* ordered Ta0.5Nb0.5 in #221, same cell size and shape as TaMo: PW91 density of states N(E) averaged over approximately EF ± 0.2 eV 1.386 states/eV per atom, average electron speed at the Fermi level 5.636 10⁵ m/s, directionally averaged bare plasma frequency 9.632 eV, direction-averaged ρλ 3.823 10⁻¹⁶ Ω m²
* RuAgRh2 in #156, same cell size and shape as RuAgCu2: revPBE density of states N(E) averaged over approximately EF ± 0.2 eV 1.233 states/eV per atom, average electron speed at the Fermi level 3.291 10⁵ m/s
* TiMoCu2 in #47: vdW-DF2 density of states N(E) averaged over approximately EF ± 0.2 eV 1.168 states/eV per atom, average electron speed at the Fermi level 3.135 10⁵ m/s
* alpha-Sn in #227, +1.5% (001) biaxial strain: rSCAN density of states N(E) averaged over approximately EF ± 0.2 eV 0.037 states/eV per atom
* PdAgSn2 in #164: PW91 density of states N(E) averaged over approximately EF ± 0.2 eV 0.355 states/eV per atom, average electron speed at the Fermi level 9.905 10⁵ m/s
* NiSb in #194, same cell size and shape as NiAs: DFT-PBE density of states N(E) averaged over approximately EF ± 0.2 eV 0.318 states/eV per atom, largest local magnetic moment (spin contribution) 0.000 Bohr magnetons
* Ni3Si in Pm-3m, -2.4% uniaxial strain along [110]: DFT-PBEsol (remark: doubtful) density of states N(E) averaged over approximately EF ± 0.2 eV 0.444 states/eV per atom
* ordered W0.5Mo2.5Pt in #115: r2SCAN+rVV10 density of states N(E) averaged over approximately EF ± 0.2 eV 0.891 states/eV per atom